First-principles data

InNi$_2$O$_4$ (space group #141), Mg-for-Ni substitution, substituted fraction x = 1/8 | r²SCAN | density of states within about 0.4 eV of the Fermi energy: 0.277 states/eV per atom | spin polarisation in the vicinity of the Fermi level: 94.52 % | net spin magnetisation per cell: 10 μB | maximum site-projected spin moment: 1.558 μB
GaZnTiZr (space group #119) | rMS-RPBEl | density of states within about 0.4 eV of the Fermi energy: 0.743 states/eV per atom
Cu$_5$Pt$_6$W (space group #65) | OFR2 | density of states within about 0.4 eV of the Fermi energy: 0.517 states/eV per atom
TcAg$_2$I$_6$ (space group #148), neutral interstitial Li, simulation box of 36 atoms | r2SCAN+rVV10 | density of states within about 0.4 eV of the Fermi energy: 0.780 states/eV per atom
SnGa$_3$Cu$_4$La$_2$ (space group #115), neutral Cu on the Ga site (4-fold site), simulation box of 30 atoms | PBEsol | density of states within about 0.4 eV of the Fermi energy: 0.564 states/eV per atom
Ga$_5$Rh$_3$ (space group #2), Al-for-Ga substitution (site 2 of 5), substituted fraction x = 1/20 | r²SCAN | density of states within about 0.4 eV of the Fermi energy: 0.264 states/eV per atom
TiHfSSe$_2$Te (space group #6) | r2SCAN+D3(BJ) | density of states within about 0.4 eV of the Fermi energy: 0.233 states/eV per atom | ΔH$_{mix}$ relative to Hf$_2$SSe$_2$Te (Pm) and Ti$_2$SSe$_2$Te (Pm): 3.512 meV/atom
Mo$_2$W$_3$Ge$_2$Si$_8$ (space group #12) | MS-PBEl | density of states within about 0.4 eV of the Fermi energy: 0.130 states/eV per atom
Co$_2$BaP$_4$ (space group #139) | OFR2 | density of states within about 0.4 eV of the Fermi energy: 0.611 states/eV per atom
monoclinic Hf1 S2 Se2 Ta1 (space group C2/m), bromine on the sulfur site (Br_S), site fraction 1/12 | HSE06+D3(BJ) | density of states within about 0.4 eV of the Fermi energy: 0.186 states/eV per atom
TaBa$_2$As$_3$ (space group #63) | r2SCAN+D3(BJ)-ATM | density of states within about 0.4 eV of the Fermi energy: 0.250 states/eV per atom
La4AgZn2Al (space group R-3m), Si substituting for Al, 1 in 4 | r2SCAN+D3(BJ)-ATM+SOC | density of states within about 0.4 eV of the Fermi energy: 0.900 states/eV per atom
AlGaBa (space group #156), neutral vacancy on the Al sublattice, simulation box of 54 atoms | r²SCAN | density of states within about 0.4 eV of the Fermi energy: 0.583 states/eV per atom
BiSn$_3$Te$_4$ (space group #166), neutral interstitial O, simulation box of 32 atoms | HSE06 | density of states within about 0.4 eV of the Fermi energy: 0.315 states/eV per atom
Cu$_4$Sr$_2$GeP$_3$ (space group #115), neutral vacancy on the Cu sublattice (site 2 of 3), simulation box of 40 atoms | r2SCAN+SOC | density of states within about 0.4 eV of the Fermi energy: 0.320 states/eV per atom
B2 AlCo (space group #221), Hg-for-Al substitution, substituted fraction x = 1/16 | HSE06 | density of states within about 0.4 eV of the Fermi energy: 0.183 states/eV per atom